DFT results

Task: estimate the PBEsol at r2SCAN's lattice result for a tin substitutional complexed with fluorine in an interstitial position in diamond cubic Si [Fd-3m] (charge -1, C3v symmetry, atom: the defect's F, with 1 Si as neighbours).
Answer: Einstein wavenumber ν̃_E in the stiffest direction with the remaining atoms held fixed (supercell of 64 sites, one k-point) 315 cm^-1

Task: estimate the r2SCAN result for V_O filled by one H in amorphous InGaZnO4 (cooling rate = 270 K/ps) (charge state +1, H bonded to Ga (1.64 Å) and Zn (1.86 Å), closest O 2.52 Å away from H) (remark: a learned potential made the glass; this method's wavenumbers just missed their lab check).
Answer: maximum harmonic vibrational wavenumber of H 1645 cm^-1 and q_Bader(H) -0.48 e

Q: What does CCSD(T) with measured sublimation enthalpies give for the reaction MoCl4(g) + 2/3 (CH3)2NNH2(g) → Mo(s) + 4/3 HCN(g) + 4 HCl(g)?
A: The heat of reaction at 298 K (ΔH) is 0.61 eV.

Task: estimate the RPBE//rev-vdW-DF2 result for the dissociation of adsorbed CH3CHCH2 into adsorbed CH3CHCH and H on Ru(10-11).
Answer: activation energy from the adsorbed reactant 0.37 eV and transition-state energy relative to the gas-phase reactant -0.20 eV

Task: estimate the LDA result for the Ruddlesden-Popper phase Sr2TiO4 with 2 K-for-Sr and 2 Ta-for-Ti substitutions per 4 formula units (lowest arrangement found, stress-free, space group P4mm, the ideal Ruddlesden-Popper cell's axes a ≤ b) (remark: not checked against measurements; its symmetry isn't settled).
Answer: a-axis lattice constant 3.891 Å, lattice parameter b 3.891 Å, lattice parameter c 12.584 Å, V/Z 95.27 Å³ and mean angle subtended at a shared anion by adjacent octahedral cations 174.4 deg

Task: estimate the PBEsol on rescaled r2SCAN geometries result for interstitial F in Rh [Fm-3m] (most stable site, F next to 4 Rh, F taken from HF with release of H2) (remark: not checked against measurements).
Answer: heat of solution without zero-point correction 5.86 eV and dissolution energy with r2SCAN zero-point correction 5.84 eV

Q: What does r2SCAN+rVV10 give for the reaction O-H* + HfCp2Me2 → O-Hf(C5H5)2Me* + CH4 (HfCp2Me2 = bis(cyclopentadienyl)dimethylhafnium) at a full inhibitor layer of butylphosphonic acid (bound by BuPO3H2 + OH* → PC4H10O3* + H2O; 3.4 per nm²), less one molecule per cell, on amorphous SiO2 with 4.1 OH per nm² (1.45 nm² cell) (remark: not checked against measurements; a higher saddle may lie on the way; one patch of a glass that a learned potential made; the slab has a lower form)?
A: The E_TS − E(separated reactants) is 0.07 eV, the E_a from the adsorbed state is 0.87 eV and the transition-state destabilization by the inhibitor (positive if raised), inhibited minus uninhibited surface at their respective best sites is 0.81 eV.

Task: estimate the ωB97M-V/SMD//B3LYP-D4 result for the attack of aqueous F⁻, accompanied by NH4⁺, on SiO2 (modeled by the Si(OSiH3)3-OH cluster) with rupture of the Si–O bond (3 more waters included explicitly, 1 mol dm⁻³ etchant with its components already associated, proceeds associatively) (remark: this method missed its lab check; a structure keeps a stray imaginary mode).
Answer: electronic energy change from the isolated reactants to transition state 2 (hydrogen transfer) -14.8 kJ mol⁻¹

Q: What does r2SCAN + defect scattering theory give for Al on Pd's site in Pd2Al3 [P-3m1] (remark: not checked against measurements)?
A: The orientationally averaged specific residual resistivity (dilute limit) is 7.89 μΩ cm per at.%, the a-axis residual resistivity per atomic percent in the dilute limit is 6.11 μΩ cm per at.% and the Δρ_0,c per at.% in the dilute limit is 11.5 μΩ cm per at.%.

Task: estimate the HSE06 on r2SCAN geometries result for an In atom (neighbours O at 2.10, 2.11, 2.13, 2.24 and 2.25 Å; nearest metal Zn at 3.06 Å; 2.46 Å from the defect) at an O vacancy (charge +1; the missing O was bonded to 1 In, 1 Ga and 1 Zn; nearest metals Ga at 1.9 Å, Zn at 2.4 Å, In at 2.5 Å, Zn at 2.9 Å and In at 3.5 Å) in amorphous In-Ga-Zn oxide (In:Ga:Zn = 4:2:3) (remark: a learned potential made the glass; it may ionize in a larger cell; this form is never the stable one in HSE06).
Answer: s-projected atomic spin population (PAW sphere) 0.005 electrons, spin-up minus spin-down p occupancy of the atom's PAW sphere 0.003 electrons and atomic d spin population ρ_d within the PAW radius 0.002 electrons

Q: What does RPBE//rev-vdW-DF2 give for CCHCHCHC on the (111) surface of iridium (remark: the same calculation in rev-vdW-DF2 missed its lab check)?
A: The energy of formation from CH4(g) and H2(g) is 6.04 eV.

Task: estimate the transition-state theory on optB88-vdW//r2SCAN+rVV10 result for ethanethiol adsorbed on bare Cu(111) (0.88 nm² cell, gas at 10 Pa) (remark: not checked against measurements).
Answer: log10 of the fractional coverage of physisorbed or chemisorbed intact molecules in equilibrium with the gas at 250 °C, not counting reactions -5.2

Task: estimate the r2SCAN+rVV10 result for the reaction Si-Si + NH3 → Si-NH2 + H-Si of one molecule with one Si-Si bond in amorphous SiO_x (x = 1.5) in a supercell of composition Si44O66 (one typical site, d(Si–Si) = 2.29 Å, attacked Si bound to 2 O + 2 Si, leaving Si to 1 O + 3 Si, ∠(attacked–leaving–neighbor) = 101°, 104°, 110°) (remark: the glass is a bond-switching model).
Answer: zero-point contribution to the precursor-state energy (referenced to the gas-phase molecule and pristine glass) 0.06 eV and ZPE correction to the reaction energy (from the gas-phase molecule and pristine glass) 0.04 eV

Q: What does RPBE give for Al2Ti [Cmmm] (with the a axis shorter than b) (remark: not checked against measurements)?
A: The ballistic-limit conductance per cross-sectional area, current crossing the (111) plane is 0.409 ×10¹⁵ S/m² and the direction-averaged specific Sharvin conductance is 0.389 ×10¹⁵ S/m².

Q: What does HSE06 give for Sn on Ga's site with added F near the interface of amorphous SiO2 on amorphous InGaZnO4 (model 2) (d_int = 2.5 Å (in a-InGaZnO4, from interface #1)) (remark: one site in one model; one charge is only metastable; includes a wider rearrangement of the stack; this method missed its lab check)?
A: The E(+1/0) − E_V, with E_V of amorphous InGaZnO4 is -1.85 eV.

Task: estimate the HISS result for oxygen vacancy in amorphous In–Ga–O (In:Ga = 3:1) (electron chemical potential at the CBM, 28 sampled sites that can bind excess electrons) (remark: a learned potential made the glass; not checked against measurements).
Answer: percentage of sites favoring the +2 charge state energetically 68 % and percentage of sites favoring the 0 charge state energetically 32 %

Q: What does r2SCAN+rVV10//rev-vdW-DF2 give for protonation of adsorbed acac by CH3CH2OH* to form Hacac* and CH3CH2O* on Co(0001) (Hacac: acetylacetone (enol), acac: acetylacetonate) (remark: not checked against measurements)?
A: The reaction energy E_rxn, non-interacting separate adsorbates is -0.12 eV.

Task: estimate the r2SCAN+rVV10 result for the reaction Ru(EtCp)(NC4H4) → Ru(NC4H4)* + EtCp* (Ru(EtCp)(NC4H4) = (ethylcyclopentadienyl)(pyrrolyl)ruthenium) on Cu2O(100) with 5.6 bridging OH per nm² (a model of copper's native oxide) (1.43 nm² cell).
Answer: TS imaginary frequency (lower bound) 101 cm^-1

Task: estimate the PBE0-D3(BJ)/SMD//B3LYP-D4 with 12 explicit outer waters result for [Pb(H2O)6]²⁺ + C5H7O2⁻ = [Pb(C5H7O2)(H2O)3]⁺ + 3 H2O (aqueous) (ligand, in any protonation state: acetylacetonate) (remark: the same calculation in ωB97M-V/SMD missed its lab check; the method's mean absolute error on like measurements is 2.2 log units).
Answer: log10 of the stability constant at 25 °C 8.4

Task: estimate the HSE06 result for carbon replacing silicon complexed with hydrogen in an interstitial position in zinc blende SiGe (an ordered alloy, charge 0, spin 1/2, about C3v symmetry, nucleus: Ge with 4 Si at 2.39 to 2.40 Å, 3.65 Å from the atom with the most spin, mean of 3 alike).
Answer: Voronoi atomic spin population ρ 0.031 electrons, s-projected spin magnetization within the atom's PAW sphere 0.005 electrons, site-projected net spin of p character (PAW sphere) 0.011 electrons and N_d↑ − N_d↓ in the atom's PAW sphere 0.003 electrons

Task: estimate the HSE06 on r2SCAN geometries result for an O atom (neighbours Zn at 2.08 Å (which has 4 O), In at 2.17 Å (4 O), In at 2.22 Å (5 O), In at 2.35 Å (5 O); 2.0 Å from the defect) at an O vacancy (charge +1; the missing O was bonded to 4 In; nearest metals In at 1.9 Å, In at 2.1 Å, In at 2.1 Å, In at 2.5 Å and Zn at 3.2 Å) in amorphous In-Ga-Zn oxide (In:Ga:Zn = 5:1:3) (remark: not checked against measurements; a learned potential made the glass; the structure isn't a minimum in HSE06; it may ionize in a larger cell; this form is never the stable one in HSE06).
Answer: ¹⁷O a_iso -84.0 MHz, ¹⁷O hyperfine tensor eigenvalue closest to zero -73.0 MHz, intermediate-magnitude principal value of the ¹⁷O hyperfine tensor -74.0 MHz and principal ¹⁷O hyperfine coupling constant of largest magnitude -106 MHz

Q: What does a collision-limit estimate on PBE0-D3(BJ) give for the gas-phase reaction ZrF4(py) → ZrF4 + pyridine (py: pyridine) (remark: not checked against measurements)?
A: The log10(k∞,max/s⁻¹) at 200 °C is 6.9, the log10(k∞,max/s⁻¹) at 300 °C is 8.7 and the log10(k∞,max/s⁻¹) at 400 °C is 10.1.

Q: What does ωB97M-V/SMD//B3LYP-D4 give for the aqueous cleavage of the Si-Si bond of Si(BH3⁻)(SiH3)(OH)-SiH3 (a cluster model of silicon with boron) by OH⁻ (3 added explicit waters, c(etchant) = 1 mol/L, along the associative path) (remark: this method missed its lab check; continuum solvation is poor at so high a charge)?
A: The Gibbs free energy barrier at 25 °C (largest rise from the reactants or any preceding minimum) is 73.6 kJ mol⁻¹, the log10 of the Eyring rate constant per bond (s⁻¹) at 25 °C and 1 M etchant is -0.1 and the Eyring log(k_2/M⁻¹ s⁻¹) per bond at 25 °C and infinite dilution is -0.1.

Q: What does DD-r2SCAN give for F on O's site next to N on O's site in beta-Ga2O3 [C2/m] (in its lowest form at each charge) (remark: the pair may not be bound; not checked against measurements)?
A: The (1+/2+) double donor level above the valence band is 1.58 eV, the d(E_T − E_V)/dp, +2/+1 level is -11 meV/GPa and the pressure coefficient of the depth of the (+2/+1) charge transition level below the conduction band edge is 56 meV/GPa.

Task: estimate the HSE06 on r2SCAN geometries result for an In atom (neighbours O at 2.10, 2.14, 2.18, 2.19 and 2.28 Å; nearest metal Ga at 2.97 Å; 5.08 Å from the defect) at an O vacancy (charge +1; the missing O was bonded to 1 In and 2 Ga; nearest metals In at 1.6 Å, Ga at 2.6 Å, Ga at 3.1 Å, Zn at 3.3 Å and Ga at 3.4 Å) in amorphous indium gallium zinc oxide with an atomic ratio of In:Ga:Zn = 1:4:1 (remark: not checked against measurements; a learned potential made the glass; this method's Ga and In couplings were 30 to 70% too small in two measured radicals; the isotropic part lacks core polarization; this form is never the stable one in HSE06).
Answer: isotropic hyperfine interaction with the indium-115 nucleus 43.7 MHz, weakest principal hyperfine coupling to the indium-115 nucleus 43.4 MHz, principal ¹¹⁵In hyperfine coupling constant of intermediate magnitude 43.6 MHz and principal value of A(¹¹⁵In) with the largest magnitude 44.1 MHz

Task: estimate the transition-state theory on r2SCAN+rVV10 result for the reaction Ru(tmm)(CO)3 → Ru(tmm)(CO)2* + CO (Ru(tmm)(CO)3 = tricarbonyl(trimethylenemethane)ruthenium) at a full inhibitor layer of methanesulfonic acid (bound by MeSO3H + NH2* → CH3SO3* + NH3; 3.4 per nm²), less one molecule per cell, on amorphous Si3N4 with 4.3 NH2 and 4.3 NH per nm² (1.16 nm² cell, gas at 10 Pa) (remark: not checked against measurements; an unconfirmed saddle; its edge-sharing tetrahedra may be unusually reactive; one patch of a glass that a learned potential made; the slab has a lower form; with estimated vibrations).
Answer: log10 of the pre-exponential factor for the reaction from the adsorbed state in s⁻¹ at 250 °C 13.5 and log k (base 10, k in s⁻¹) for the surface reaction from the adsorbed state at 250 °C -5.3

Q: What does ωB97M-V//ωB97X-D3(BJ) give for gaseous HfCp(NMe2) (name: (cyclopentadienyl)(dimethylamido)hafnium) (remark: spin-contaminated)?
A: The proportion of Hf 6s character in the vertically ionised molecular orbital is 49 %, the proportion of Hf 5d character in the vertically ionised molecular orbital is 44 % and the root-mean-square radius of the orbital emptied on vertical ionisation is 1.9 Å.

Q: What does transition-state theory on r2SCAN+rVV10 give for the reaction butanal → C4H7O* + H* (as an enolate) on a-Al2O3 slab with 7.2 surface OH per nm² (in-plane cell area 1.11 nm², pressure of the gas 10 Pa) (remark: this method missed its lab check on sticking probabilities; a by-product's leaving isn't counted; includes a surface proton's move; one patch of a glass that a learned potential made; the product can fall back, so it assumes a further step that takes 1 s; the slab has a lower form; with estimated vibrations)?
A: The log10 of the net rate per site in s⁻¹ at 150 °C, ignoring competing reactions is -10.5, the log10 of the net rate per site in s⁻¹ at 250 °C, ignoring competing reactions is -11.3, the log10 of the net rate per site in s⁻¹ at 350 °C, ignoring competing reactions is -11.9 and the log10 of the net rate per site in s⁻¹ at 450 °C, ignoring competing reactions is -12.3.

Task: estimate the HSE06 (relaxed in HSE06) result for oxygen vacancy in amorphous Ga–Zn–O (Ga:Zn = 2:1) (remark: a learned potential made the glass; not checked against measurements).
Answer: standard deviation over samples of the long-range migration barrier from the deepest site, charge +2 0.26 eV

Task: estimate the HSE06 result for nickel replacing carbon in 3C-SiC [F-43m] (q = +2, Ni displaced from the lattice site on relaxation, similar to a vacancy–interstitial complex) (remark: from a small supercell, whose images affect the defect strongly).
Answer: on-site force constant of Ni along the softest direction 11.3 eV/Å², intermediate principal on-site spring constant k_mid of nickel 17.8 eV/Å² and Ni self-force constant along the stiffest principal axis 17.8 eV/Å²

Task: estimate the r2SCAN+rVV10 result for a single H atom adsorbed on Ti(0001) (remark: not checked against measurements).
Answer: adsorption energy relative to the free atom (negative = bound) -3.536 eV

Q: What does a collision-limit estimate on CCSD(T)//PBE0-D3(BJ) with Lindemann falloff give for the gas-phase reaction OCHCHCO → CHCHO + CO (remark: not checked against measurements; a species has a lower, rearranged form; the products need a change of spin)?
A: The common logarithm of an upper bound to k in s⁻¹ at 300 °C, N2 bath gas at 100 Pa is -11.5.